Calculated properties

Pd3InSb2 (P2_1/m) by DFT-r2SCAN => width of hyperbolic range 0.00 eV, mean interband ε2 from 800 to 2500 nm 44